the (11-20) ZnSnSbBi surface in R3m, rhombohedral (slab thickness = 9.1 Å) was studied in DFT-PBEsol, where its surface energy equals 0.45 J/m2. The (100) surface of Na3TaS4 in I-42m (9.2 Å film) was studied in r²SCAN+SOC (remark: doubtful: it includes the strain energy of another functional's geometry), where its surface energy equals 0.44 J/m2. Within MS0, the (001) surface of tetragonal YC2 in I4/mmm (15.4 Å film) (remark: doubtful: it includes the strain energy of another functional's geometry) is found to have a surface energy of 1.09 J/m2. Within DFT-r2SCAN, the (110) Ti2FeIr surface in P4/mmm, tetragonal (slab thickness = 4.2 Å) (remark: doubtful) is found to have a surface energy of 2.19 J/m2. the (001) ScNiAl2 surface in Cmcm, orthorhombic (slab thickness = 13.3 Å) was studied in DFT-PBEsol, where its surface energy equals 2.11 J/m2. Within SevenNet-l3i5 (machine-learned potential), the (11-20) FePd3 surface in R-3m, rhombohedral (slab thickness = 8.2 Å) is found to have a surface energy of 1.21 J/m2. Within vdW-DF2, the (100) ordered BeSn0.5Ge0.5P2 surface in I-4, tetragonal (slab thickness = 13.2 Å) (remark: doubtful: it includes the strain energy of another functional's geometry) is found to have a surface energy of 0.86 J/m2. the (10-10) Cd3SSe2 surface in P63mc, hexagonal (slab thickness = 11.0 Å) was studied in DFT-r2SCAN, where its surface energy equals 0.34 J/m2. Within DFT-r2SCAN, the (100) Ti2In5 surface in P4/mbm, tetragonal (slab thickness = 5.0 Å) is found to have a surface energy of 1.24 J/m2. The (11-20) surface of Sr2PtNiO6 in R-3 (5.6 Å film) was studied in DFT (LDA) (remark: doubtful: it includes the strain energy of another functional's geometry), where its surface energy equals 1.33 J/m2. the (10-10) MoPd5 surface in P-62m, hexagonal (slab thickness = 16.5 Å) was studied in N12 (remark: doubtful: it includes the strain energy of another functional's geometry), where its surface energy equals 1.86 J/m2. Within HISS, the (100) Cs2SnBrI3 surface in Immm, orthorhombic (slab thickness = 8.6 Å) (remark: doubtful: it includes the strain energy of another functional's geometry) is found to have a surface energy of 0.11 J/m2. the (10-10) Ti2C surface in P-3m1, trigonal (slab thickness = 10.5 Å) was studied in rev-vdW-DF2 (remark: doubtful: it includes the strain energy of another functional's geometry), where its surface energy equals 2.72 J/m2. Within r²SCAN+rVV10, the (001) NaFeGe2O6 pyroxene surface (slab thickness = 7.9 Å) (remark: not the ground state) is found to have a surface energy of 1.42 J/m2. Within DFT-r2SCAN, the (110) surface of La3AuS6 in P-1 (14.2 Å film) (remark: doubtful: the cells may differ in a second way, such as a distortion that only some of them made, so their differences needn't come from the stated change) is found to have a surface energy of 0.59 J/m2. Within optB88-vdW, the (110) surface of Hf2VC3 in I4/mmm (9.0 Å film) (remark: doubtful: it includes the strain energy of another functional's geometry) is found to have a surface energy of 1.58 J/m2.